First-principles data

Ge2In2STe4 (space group P-3m1) (constrained to the Sn2In2STe4 lattice) was studied in rVV10, where its minimum optical phonon frequency ω_min at the Γ point (imaginary modes negative) equals -131.5 cm^-1.
Within r2SCAN, CInTi2 MAX phase (remark: without LO-TO splitting) is found to have a highest optical phonon frequency at Γ of 632 cm^-1.
La3Lu2S3Se3Y (space group Cm) was studied in r2SCAN+SOC, where its mean atomic volume equals 24 A^3/atom.
Within MACE-MPA-0 (machine-learned potential), AgCuGa2O4 (space group P-6m2) (at 1.5 GPa) is found to have a minimum optical phonon frequency ω_min at the Γ point (imaginary modes negative) of 46.98 cm^-1.
Within HSE06, GaHf2Sb3 (space group P-4m2) is found to have a minimum optical phonon frequency ω_min at the Γ point (imaginary modes negative) of 78.82 cm^-1.
Within HISS, Mg2HfZn6 (space group P6/mmm) is found to have a calculated band gap E_g of 0.0 eV.
Fe3V (space group Pm-3m) (+1% uniaxial strain parallel to [111]) was studied in r2SCAN-L (remark: doubtful), where its mean atomic volume equals 12 A^3/atom.
Within HSE06, Cu4Si (space group I4/m) (+0.75% uniaxial strain parallel to [001]) is found to have a minimum optical phonon frequency ω_min at the Γ point (imaginary modes negative) of 117.9 cm^-1.
BaGeO (space group R-3m) was studied in r2SCAN, where its density equals 4.871 g/cc, its mean nearest-neighbour distance equals 2.486 Å, its a equals 4.205 Å, its cell length c equals 30.19 Å and its O-site bond length averaged over the 7 nearest neighbours equals 2.814 Å.
H2NNa (space group P-421m) (under biaxial strain of -1.5% in the (001) plane, other dimensions fixed) was studied in PBEsol+D3(BJ), where its ΔE vs. the undeformed cell equals 1.043 meV atom⁻¹ and its mean biaxial stress (tension positive) equals -1.341 GPa.
Within GFN1-xTB (tight binding), InGa3N4 (space group R3m) (+1.5% shear strain between [1-100] and [11-20]) is found to have a minimum optical phonon frequency ω_min at the Γ point (imaginary modes negative) of 59.04 cm^-1.
Ge2HfMo (space group Imm2) was studied in PET-OMat-S (machine-learned potential), where its mean atomic volume equals 18 A^3/atom.
Within vdW-DF2, HgIIn (space group F-43m) (remark: without LO-TO splitting) is found to have a highest optical phonon frequency at Γ of 53 cm^-1.
Within PBEsol, Al4As3P (space group R3m) (+2% (0001) biaxial strain) is found to have a minimum optical phonon frequency ω_min at the Γ point (imaginary modes negative) of 59.90 cm^-1, a direction-averaged lattice contribution to the thermal conductivity at 300 K of 43.15 W m-1 K-1, a lattice thermal conductivity perpendicular to the c axis at 300 K of 48.55 W m-1 K-1 and a directionally averaged lattice thermal conductivity at 300 K without isotope scattering of 43.15 W m-1 K-1.
dimagnesium titanate (space group P-3m1) was studied in PBEsol+DMFT, where its largest local d moment surviving at long times in the paramagnet equals 0.000 Bohr magnetons and its maximum short-time (τ = 0) d-shell moment equals 1.225 Bohr magnetons.
AlInSb2 (space group P3m1) (-1.5% (0001) biaxial strain) was studied in r2SCAN, where its ΔE vs. the undeformed cell equals 5.109 meV atom⁻¹ and its mean biaxial stress (tension positive) equals -1.736 GPa.